DFT results

At the HSE06 on r²SCAN geometries level, an O atom (bonded to 2 In and 2 Ga at 1.87 to 2.43 Å) in amorphous 3:2:1 indium-gallium-zinc oxide (no defects, quench #3) (remark: such values missed their lab check; a learned potential made the glass) shows a ¹⁷O C_Q of 2.71 MHz. According to r2SCAN, an O atom (bonded to 3 In and 1 Zn; 2.63 Å from the defect) at an O vacancy holding two H (charge +2; as one H on metal and a hydroxyl; the missing O was bonded to 2 In and 1 Zn; nearest metals Zn at 1.9 Å, In at 2.3 Å, In at 2.5 Å, Zn at 2.7 Å and In at 3.4 Å) in a-InZnO (In:Zn = 5:1) (remark: such values missed their lab check; a learned potential made the glass) has a ¹⁷O C_Q of 0.94 MHz and a quadrupolar asymmetry parameter η_Q of 0.88. According to LAK on r²SCAN geometries, an O atom (bonded to 1 In and 2 Ga; 2.93 Å from the defect) at interstitial H (charge -1; as a hydroxyl; nearest metals Ga at 2.4 Å, Ga at 2.6 Å, Ga at 2.6 Å, In at 2.7 Å and In at 3.4 Å) in a-InGaO (In:Ga = 1:1) (remark: such values missed their lab check; a learned potential made the glass; metals trap two of the electrons, and in HSE06 such forms are almost never as stable as charge +1) has a ¹⁷O C_Q of 4.04 MHz. According to r2SCAN, an O atom (bonded to 3 Ga at 1.85 to 1.92 Å) (the lower in coupling of 2 such) in Ga2O3 with an amorphous structure (no defects, quench #6) (remark: such values missed their lab check; a learned potential made the glass) has a ¹⁷O C_Q of 5.46 MHz and a quadrupolar asymmetry parameter η_Q of 0.27. At the LAK on r²SCAN geometries level, an O atom (bonded to 1 In and 2 Ga; 2.76 Å from the defect) at an O vacancy holding one H (charge +1; as H on metal; the missing O was bonded to 1 In, 2 Ga and 1 Zn; nearest metals Ga at 1.8 Å, In at 2.3 Å, Ga at 2.8 Å, Zn at 2.9 Å and Zn at 3.2 Å) in amorphous 1:4:1 indium-gallium-zinc oxide (remark: such values missed their lab check; a learned potential made the glass) shows a ¹⁷O C_Q of -3.31 MHz. According to r2SCAN, an O atom (bonded to 3 Ga; 3.35 Å from the defect) at an O vacancy holding one H (charge -1; as H on metal; the missing O was bonded to 2 Ga and 1 Zn; nearest metals Zn at 1.8 Å, Ga at 1.8 Å, Ga at 2.4 Å, Ga at 3.0 Å and Ga at 3.2 Å) in a-GaZnO (Ga:Zn = 2:1) (remark: such values missed their lab check; a learned potential made the glass; it may ionize in a larger cell; metals trap two of the electrons) has a ¹⁷O C_Q of 4.07 MHz and a quadrupolar asymmetry parameter η_Q of 0.19. According to HSE06 on r²SCAN geometries, an O atom (bonded to 2 In and 1 Ga; 2.56 Å from the defect) at an O vacancy (charge +2; the missing O was bonded to 4 In; nearest metals In at 2.3 Å, In at 2.4 Å, In at 2.5 Å, In at 2.6 Å and Ga at 3.5 Å) in amorphous 3:1:2 indium-gallium-zinc oxide (remark: such values missed their lab check; a learned potential made the glass) has a ¹⁷O C_Q of 5.88 MHz. At the r2SCAN level, an O atom (bonded to 3 Zn at 1.86 to 1.91 Å) in amorphous Ga-Zn oxide (Ga:Zn = 1:2) (defect-free, quenched sample 6) (remark: such values missed their lab check; a learned potential made the glass) shows a ¹⁷O C_Q of 4.05 MHz and a quadrupolar asymmetry parameter η_Q of 0.16. According to HSE06 on r²SCAN geometries, an O atom (bonded to 4 Zn at 1.96 to 2.12 Å) in a-InZnO (In:Zn = 1:5) (no defects, quench #6) (remark: such values missed their lab check; a learned potential made the glass) has a ¹⁷O C_Q of 3.79 MHz. According to r2SCAN, an O atom (bonded to 2 In, 1 Ga and 1 Zn; 3.38 Å from the defect) at interstitial H (charge -1; as H on metal; nearest metals Ga at 1.6 Å, In at 2.6 Å, Ga at 2.7 Å, Zn at 2.7 Å and Ga at 2.8 Å) in amorphous 2:1:1 indium-gallium-zinc oxide (remark: such values missed their lab check; a learned potential made the glass; usually not the lowest form at this charge; the sign means little, as η is near 1) has a ¹⁷O C_Q of -2.79 MHz and a quadrupolar asymmetry parameter η_Q of 0.95. According to r2SCAN, an O atom (bonded to 3 In and 1 Zn; 3.24 Å from the defect) at an O vacancy (charge +2; the missing O was bonded to 3 In and 1 Zn; nearest metals Zn at 2.1 Å, In at 2.5 Å, In at 2.6 Å, In at 2.8 Å and Zn at 3.1 Å) in amorphous 5:1:3 indium-gallium-zinc oxide (remark: such values missed their lab check; a learned potential made the glass; includes a lasting rearrangement of the glass) has a ¹⁷O C_Q of -2.78 MHz and a quadrupolar asymmetry parameter η_Q of 0.70. At the HSE06 on r²SCAN geometries level, an O atom (bonded to 1 In and 3 Zn at 1.97 to 2.15 Å) in a-InZnO (In:Zn = 1:2) (no defects, quench #5) (remark: such values missed their lab check; a learned potential made the glass) shows a ¹⁷O C_Q of 2.13 MHz. According to r2SCAN, an O atom (bonded to 2 In and 1 Ga; 3.35 Å from the defect) at an O vacancy (charge +2; the missing O was bonded to 2 In and 1 Ga; nearest metals In at 2.3 Å, Ga at 2.3 Å, In at 2.4 Å, Ga at 3.2 Å and In at 3.4 Å) in amorphous In-Ga oxide (In:Ga = 3:1) (remark: such values missed their lab check; a learned potential made the glass; includes a lasting rearrangement of the glass) has a ¹⁷O C_Q of 5.24 MHz and a quadrupolar asymmetry parameter η_Q of 0.14. At the HSE06 on r²SCAN geometries level, an O atom (bonded to 3 Ga; 3.00 Å from the defect) at interstitial H (charge -1; as a hydroxyl; nearest metals Ga at 2.5 Å, Zn at 2.6 Å, Ga at 2.7 Å, Zn at 2.8 Å and Ga at 3.0 Å) in a-GaZnO (Ga:Zn = 5:1) (remark: such values missed their lab check; a learned potential made the glass; metals trap two of the electrons) shows a ¹⁷O C_Q of 5.56 MHz. According to r2SCAN, an O atom (bonded to 1 In, 1 Ga and 2 Zn; 2.68 Å from the defect) at an O vacancy with one H 2.1 Å away (charge -1; as H on metal; the missing O was bonded to 1 Ga and 2 Zn; the metals nearest to the vacant site are Zn at 1.4 Å, Ga at 1.6 Å, Zn at 2.8 Å, Zn at 3.4 Å and Zn at 3.6 Å) in amorphous InGaZnO4 (remark: such values missed their lab check; a learned potential made the glass; metals trap two of the electrons, and in HSE06 such forms are almost never as stable as charge +1) has a ¹⁷O C_Q of 4.25 MHz and a quadrupolar asymmetry parameter η_Q of 0.86. According to r2SCAN, an O atom (bonded to 2 Ga and 1 Zn at 1.81 to 1.89 Å) in a-GaZnO (Ga:Zn = 1:1) (no defects, quench #3) (remark: such values missed their lab check; a learned potential made the glass) has a ¹⁷O C_Q of 5.18 MHz and a quadrupolar asymmetry parameter η_Q of 0.39. At the HSE06 on r²SCAN geometries level, an O atom (bonded to 3 In; 3.57 Å from the defect) at an O vacancy holding two H (charge +2; as one H on metal and a hydroxyl; the missing O was bonded to 4 In; nearest metals In at 1.9 Å, In at 2.0 Å, In at 2.4 Å, In at 2.6 Å and In at 3.3 Å) in a-InZnO (In:Zn = 2:1) (remark: such values missed their lab check; a learned potential made the glass; includes a lasting rearrangement of the glass) shows a ¹⁷O C_Q of 4.57 MHz. According to HSE06 on r²SCAN geometries, an O atom (bonded to 3 Ga; 3.27 Å from the defect) at an O vacancy (charge +2; the missing O was bonded to 2 In, 1 Ga and 1 Zn; nearest metals Ga at 2.1 Å, In at 2.3 Å, Zn at 2.6 Å, In at 3.1 Å and Zn at 3.3 Å) in amorphous 1:2:1 indium-gallium-zinc oxide (remark: such values missed their lab check; a learned potential made the glass) has a ¹⁷O C_Q of 5.04 MHz. According to LAK on r²SCAN geometries, an O atom (bonded to 4 In; 2.60 Å from the defect) at an O vacancy holding two H (charge +2; as one H on metal and a hydroxyl; the missing O was bonded to 4 In; nearest metals In at 2.1 Å, In at 2.2 Å, In at 2.5 Å, In at 2.6 Å and Ga at 3.6 Å) in a-InGaO (In:Ga = 2:1) (remark: such values missed their lab check; a learned potential made the glass) has a ¹⁷O C_Q of 3.58 MHz. At the r2SCAN level, an O atom (bonded to 1 Ga and 3 Zn at 1.86 to 2.06 Å) in amorphous 3:1:1 indium-gallium-zinc oxide (no defects, quench #5) (remark: such values missed their lab check; a learned potential made the glass) shows a ¹⁷O C_Q of -2.94 MHz and a quadrupolar asymmetry parameter η_Q of 0.58. According to HSE06 on r²SCAN geometries, an O atom (bonded to 4 In; 2.55 Å from the defect) at interstitial H (charge -1; as H on metal; nearest metals In at 1.7 Å, In at 2.2 Å, In at 2.6 Å, In at 2.8 Å and In at 2.9 Å) in amorphous In2O3 (remark: such values missed their lab check; a learned potential made the glass; usually not the lowest form at this charge) has a ¹⁷O C_Q of -1.73 MHz. At the r2SCAN level, an O atom (bonded to 2 In and 1 Ga at 1.84 to 2.16 Å) in a-InGaO (In:Ga = 1:2) (no defects, quench #7) (remark: such values missed their lab check; a learned potential made the glass) shows a ¹⁷O C_Q of 5.75 MHz and a quadrupolar asymmetry parameter η_Q of 0.27. According to HSE06 on r²SCAN geometries, an O atom (neighbours Zn at 1.95 Å (which has 4 O), Zn at 1.99 Å (4 O), In at 2.11 Å (5 O), Zn at 2.21 Å (5 O); 3.24 Å from the defect) at an O vacancy holding one H (charge -1; as H on metal; the missing O was bonded to 1 In and 2 Zn; nearest metals Zn at 1.8 Å, In at 2.4 Å, Zn at 2.4 Å, In at 3.4 Å and Zn at 3.7 Å) in a-InZnO (In:Zn = 1:1) (remark: such values missed their lab check; a learned potential made the glass; it may ionize in a larger cell; metals trap two of the electrons, and in HSE06 such forms are almost never as stable as charge +1; the sign means little, as η is near 1) has a ¹⁷O C_Q of -3.49 MHz and a quadrupolar asymmetry parameter η_Q of 0.92. According to LAK on r²SCAN geometries, an O atom (bonded to 3 Ga; 3.16 Å from the defect) at an O vacancy (charge 0; the missing O was bonded to 3 Ga; nearest metals Ga at 1.4 Å, Ga at 1.8 Å, Ga at 2.2 Å, Ga at 3.4 Å and Ga at 3.4 Å) in amorphous In-Ga oxide (In:Ga = 1:5) (remark: such values missed their lab check; a learned potential made the glass) has a ¹⁷O C_Q of 3.82 MHz. At the LAK on r²SCAN geometries level, an O atom (bonded to 1 Ga and 2 Zn; 2.93 Å from the defect) at an O vacancy (charge 0; the missing O was bonded to 1 Ga and 3 Zn; nearest metals Ga at 1.4 Å, Zn at 1.7 Å, Zn at 2.0 Å, Zn at 2.3 Å and Zn at 3.4 Å) in a-GaZnO (Ga:Zn = 1:5) (remark: such values missed their lab check; a learned potential made the glass) shows a ¹⁷O C_Q of 3.38 MHz. At the LAK on r²SCAN geometries level, an O atom (bonded to 4 In; to 3 In and 1 Zn without the defect; 3.39 Å from the defect) at an O vacancy with one H 2.5 Å away (charge -1; as H on metal; the missing O was bonded to 2 In and 2 Zn; the metals nearest to the vacant site are In at 1.6 Å, In at 1.9 Å, In at 2.5 Å, Zn at 2.5 Å and Zn at 2.8 Å) in amorphous 5:1:6 indium-gallium-zinc oxide (remark: such values missed their lab check; a learned potential made the glass; it may ionize in a larger cell; metals trap two of the electrons, and in HSE06 such forms are almost never as stable as charge +1; includes a lasting rearrangement of the glass) shows a ¹⁷O C_Q of -2.38 MHz. At the r2SCAN level, an O atom (bonded to 1 Ga and 2 Zn at 1.80 to 1.96 Å) in amorphous 2:1:2 indium-gallium-zinc oxide (no defects, quench #6) (remark: such values missed their lab check; a learned potential made the glass) shows a ¹⁷O C_Q of 4.16 MHz and a quadrupolar asymmetry parameter η_Q of 0.41. At the LAK on r²SCAN geometries level, an O atom (bonded to 2 Ga and 1 Zn; 3.83 Å from the defect) at interstitial H (charge -1; as a hydroxyl; nearest metals Zn at 2.3 Å, In at 2.6 Å, In at 2.6 Å, Zn at 2.9 Å and In at 3.0 Å) in amorphous 4:1:1 indium-gallium-zinc oxide (remark: such values missed their lab check; a learned potential made the glass; it may ionize in a larger cell; metals trap two of the electrons, and in HSE06 such forms are almost never as stable as charge +1) shows a ¹⁷O C_Q of 5.59 MHz. According to HSE06 on r²SCAN geometries, an O atom (bonded to 1 In and 3 Zn at 1.93 to 2.11 Å) in amorphous In-Ga-Zn oxide (In:Ga:Zn = 2:1:3) (defect-free, quenched sample 3) (remark: such values missed their lab check; a learned potential made the glass) has a ¹⁷O C_Q of 2.35 MHz. According to HSE06 on r²SCAN geometries, an O atom (bonded to 2 In and 2 Ga at 1.92 to 2.26 Å) in amorphous 2:3:1 indium-gallium-zinc oxide (no defects, quench #7) (remark: such values missed their lab check; a learned potential made the glass) has a ¹⁷O C_Q of -1.11 MHz. At the HSE06 on r²SCAN geometries level, an O atom (bonded to 2 Ga and 1 Zn at 1.86 to 1.97 Å) in amorphous 10:1:1 indium-gallium-zinc oxide (no defects, quench #6) (remark: such values missed their lab check; a learned potential made the glass) shows a ¹⁷O C_Q of 4.71 MHz. At the LAK on r²SCAN geometries level, an O atom (neighbours Ga at 1.84 Å (which has 4 O), Zn at 1.90 Å (4 O), Zn at 1.91 Å (4 O); 3.25 Å from the defect) at an O vacancy (charge 0; the missing O was bonded to 2 In and 1 Ga; nearest metals In at 1.3 Å, In at 1.8 Å, Ga at 2.9 Å, Zn at 3.3 Å and Zn at 3.5 Å) in amorphous 1:3:2 indium-gallium-zinc oxide (remark: such values missed their lab check; a learned potential made the glass) shows a ¹⁷O C_Q of 3.44 MHz and a quadrupolar asymmetry parameter η_Q of 0.64.